Calculated properties

Crystal; Case; Functional; Remark; ΔEB(Ga 1s, initial state) with respect to the pristine-film Ga average [eV]; Defect-induced initial-state shift in the Ga 1s binding energy of the same atom [eV]
a-InGaZnO₄; "Ga atom (bonded to 4 O; 3.96 Å from the defect) at an O vacancy holding one H (charge -1; as H on metal; the missing O was bonded to 2 In, 1 Ga and 1 Zn; nearest metals In at 1.8 Å, Zn at 1.9 Å, Ga at 2.3 Å, In at 2.6 Å and Zn at 3.0 Å)"; r²SCAN; "not checked against measurements; a learned potential made the glass; it may ionize in a larger cell; metals trap two of the electrons, and in HSE06 such forms are almost never as stable as charge +1; without the cell's charged background, about 0.2 eV higher per unit of positive charge; with the core hole its sign may differ"; -0.16; -0.07
a-Ga₂O₃; "Ga atom (bonded to 5 O; 3.89 Å from the defect) at interstitial H (charge -1; as H on metal; nearest metals Ga at 1.5 Å, Ga at 2.5 Å, Ga at 2.8 Å, Ga at 3.2 Å and Ga at 3.4 Å)"; r²SCAN; "not checked against measurements; a learned potential made the glass; usually not the lowest form at this charge; without the cell's charged background, about 0.2 eV higher per unit of positive charge; with the core hole its sign may differ"; 0.12; -0.33
In-Ga-O in the amorphous phase (In:Ga at. ratio 1:2); "Ga atom (bonded to 5 O; 2.51 Å from the defect) at interstitial H (charge +1; as a hydroxyl; nearest metals Ga at 2.5 Å, Ga at 2.7 Å, Ga at 2.7 Å, In at 2.7 Å and Ga at 3.3 Å)"; r²SCAN; "not checked against measurements; a learned potential made the glass; without the cell's charged background, about 0.2 eV higher per unit of positive charge; with the core hole its sign may differ"; -0.12; 0.14
amorphous Ga-Zn oxide (Ga:Zn = 1:5); "Ga atom (bonded to 4 O; 2.53 Å from the defect) at interstitial H (charge -1; as a hydroxyl; nearest metals Ga at 2.2 Å, Ga at 2.5 Å, Zn at 2.6 Å, Zn at 2.6 Å and Zn at 2.9 Å)"; r²SCAN; "not checked against measurements; a learned potential made the glass; it may ionize in a larger cell; metals trap two of the electrons, and in HSE06 such forms are almost never as stable as charge +1; without the cell's charged background, about 0.2 eV higher per unit of positive charge; with the core hole its sign may differ"; -0.22; -0.37
Ga-Zn-O in the amorphous phase (Ga:Zn at. ratio 2:1); "Ga atom (bonded to 4 O; 3.42 Å from the defect) at an O vacancy (charge +2; the missing O was bonded to 2 Ga and 1 Zn; nearest metals Ga at 2.3 Å, Zn at 2.3 Å, Ga at 2.4 Å, Ga at 3.1 Å and Ga at 3.4 Å)"; r²SCAN; "not checked against measurements; a learned potential made the glass; without the cell's charged background, about 0.2 eV higher per unit of positive charge; with the core hole its sign may differ"; 0.24; 0.10
In-Ga-O in the amorphous phase (In:Ga at. ratio 1:5); "Ga atom (neighbours O at 1.83, 1.85 and 1.87 Å; H at 1.52 Å; nearest metal Ga at 2.83 Å; 1.52 Å from the defect) at an O vacancy holding two H (charge 0; as two H on metals; the missing O was bonded to 3 Ga; nearest metals Ga at 1.9 Å, Ga at 1.9 Å, Ga at 2.1 Å, Ga at 3.1 Å and Ga at 3.6 Å)"; r²SCAN; "not checked against measurements; a learned potential made the glass; with the core hole its sign may differ"; -0.34; -0.38
Ga-Zn-O in the amorphous phase (Ga:Zn at. ratio 1:1); "Ga atom (bonded to 4 O; to 5 O without the defect; 1.91 Å from the defect) at an O vacancy (charge 0; the missing O was bonded to 1 Ga and 3 Zn; nearest metals Zn at 1.5 Å, Zn at 1.6 Å, Zn at 1.9 Å, Ga at 1.9 Å and Zn at 3.7 Å)"; r²SCAN; "not checked against measurements; a learned potential made the glass; with the core hole its sign may differ"; 0.23; 0.52
Ga-Zn-O in the amorphous phase (Ga:Zn at. ratio 5:1); "Ga atom (bonded to 5 O; to 4 O without the defect; 1.77 Å from the defect) at an O vacancy (charge +2; the missing O was bonded to 3 Ga; nearest metals Ga at 1.8 Å, Ga at 2.0 Å, Ga at 2.4 Å, Ga at 3.2 Å and Ga at 3.2 Å)"; r²SCAN; "not checked against measurements; a learned potential made the glass; without the cell's charged background, about 0.2 eV higher per unit of positive charge; with the core hole its sign may differ"; -0.07; 0.00